## MgV₂S₄ (#227)
PBEsol+DMFT results
largest screened d-shell local moment in the paramagnetic phase: 2.025 Bohr magnetons
maximum equal-time d-shell moment: 2.348 Bohr magnetons

## Ta₃Nb₂Rh (#123), -1.5% (001) biaxial strain
r²SCAN results
volume: 17.0 Å3/atom

## C₆H₁₂Se₂ (#2)
HSE06+D3 results
electron effective mass: 2.59 mₑ

## Ti₈Fe₆CoIr (#139)
r2SCAN+rVV10 results
remark: doubtful
D(E) averaged from about 0.4 eV below to about 0.4 eV above EF: 0.491 states/eV per atom
spin polarisation of the electronic states near the Fermi level: 36.52 %
maximum local spin moment: 1.408 Bohr magnetons